DFT results

compound, symmetry, measured, method, remark, result
MnPt3Ga2, P-3m1, -, r²SCAN, not the ground state, D_calc 14.40 g/cm3; mean nearest-neighbour (NN) spacing 2.591 angstrom; a 4.345 angstrom; c-axis length 5.497 angstrom; average distance from the Pt site to its 14 nearest neighbors 2.905 angstrom
Mg2CoZn2Cd, C2/m, -, r²SCAN, -, "D_calc 5.823 g/cm3; mean nearest-neighbour (NN) spacing 2.704 angstrom; a 8.889 angstrom; b 5.110 angstrom; c-axis length 5.294 angstrom; ∠(a, c) of the conventional cell 123.7 °"
CsNa4CuO2Se, P4/mmm, -, r²SCAN, -, D_calc 3.140 g/cm3; mean nearest-neighbour (NN) spacing 2.363 angstrom; a 4.801 angstrom; c-axis length 9.163 angstrom; average distance from the Cs site to its 2 nearest neighbors 2.805 angstrom
CaB2HfO6, R-3c, -, r²SCAN, -, D_calc 4.922 g/cm3; mean nearest-neighbour (NN) spacing 1.549 angstrom; a 4.902 angstrom; c-axis length 32.71 angstrom; average distance from the Ca site to its 6 nearest neighbors 2.408 angstrom
CaAgN, P4_2/mmc, -, r²SCAN, -, D_calc 5.120 g/cm3; mean nearest-neighbour (NN) spacing 2.198 angstrom; a 4.009 angstrom; c-axis length 6.537 angstrom; average distance from the Ag site to its 2 nearest neighbors 2.004 angstrom
antimony trioxide (Sb2O3), P-42_1c, "Sb2O3 (valentinite, orthorhombic, Pccn): density 5.8292 g/cm³ (X-ray)", r²SCAN, -, D_calc 5.409 g/cm3; mean nearest-neighbour (NN) spacing 1.988 angstrom; a 8.093 angstrom; c-axis length 5.465 angstrom; average distance from the Sb site to its 5 nearest neighbors 2.325 angstrom
Pd2Cd5Cu, Cmmm, -, r²SCAN, -, D_calc 9.956 g/cm3; mean nearest-neighbour (NN) spacing 2.855 angstrom; a 5.986 angstrom; b 7.703 angstrom; c-axis length 6.065 angstrom; average distance from the Cu site to its 12 nearest neighbors 2.896 angstrom
HfTi2Zn, P4/mmm, -, GGA-PBEsol, -, D_calc 8.227 g/cm3; mean nearest-neighbour (NN) spacing 2.790 angstrom; a 3.018 angstrom; c-axis length 7.527 angstrom; average distance from the Zn site to its 12 nearest neighbors 2.827 angstrom